Q: What does r²SCAN give for ZnBa2F6 in Cmce?
A: The electron effective mass m_e* along the b direction is 0.57 m₀, the electron effective mass along the c axis is 0.57 m₀ and the m_e* along a is 0.77 m₀.

Task: estimate the r²SCAN+rVV10 result for CaK2I2Br2 in Immm.
Answer: m_e* along a 0.32 m₀, electron effective mass m_e* along the b direction 0.71 m₀ and electron effective mass along the c axis 1.2 m₀

Task: estimate the r²SCAN+rVV10 result for UAc3Na3S8 in R-3m.
Answer: in-plane (ab) electron effective mass 2.0 m₀

Q: What does r²SCAN+rVV10 give for ErLa2Cs3Te6 in C2/m?
A: The electron effective mass at 3° from the normal to the ab plane is 0.63 m₀ and the effective mass of electrons in the plane perpendicular to that direction is 0.50 m₀.

Task: estimate the r²SCAN result for RbFrSO4 in P3m1.
Answer: in-plane (ab) electron effective mass 0.43 m₀ and electron effective mass along the c axis 0.42 m₀

Task: estimate the r²SCAN+U result for SrMoF6 in P312.
Answer: electron effective mass along the c axis 4.8 m₀

Q: What does r²SCAN+rVV10 give for PtBaS6 in P-1?
A: The electron mass 7° off the [101] direction is 0.49 m₀, the effective electron mass at 20° to the b* axis is 1.7 m₀ and the electron mass 15° off the [1−1−1] direction is 2.5 m₀.

Q: What does r²SCAN+U give for HgV2P4O14 in P-1?
A: The effective electron mass at 17° to the b* axis is 1.1 m₀, the electron effective mass at 20° from the a axis is 2.5 m₀ and the electron effective mass at 13° from the normal to the ab plane is 4.0 m₀.

Task: estimate the r²SCAN result for Ca7RuN6 in Pbcn.
Answer: m_e* along a 2.4 m₀, electron effective mass along the c axis 2.5 m₀ and electron effective mass m_e* along the b direction 7.3 m₀

Q: What does r²SCAN+U+rVV10 give for VRhTlCl6 in P312?
A: The in-plane (ab) electron effective mass is 3.4 m₀ and the electron effective mass along the c axis is 1.4 m₀.

Q: What does r²SCAN+rVV10 give for NbCs5S4F2 in Amm2?
A: The electron effective mass along the c axis is 1.8 m₀, the electron effective mass m_e* along the b direction is 5.2 m₀ and the m_e* along a is 7.9 m₀.

Q: What does r²SCAN give for LaBSe3 in P2_1/c?
A: The electron effective mass at 3° from the a axis is 1.6 m₀, the electron effective mass m_e* along the b direction is 1.8 m₀ and the electron effective mass at 3° from the normal to the ab plane is 8.0 m₀.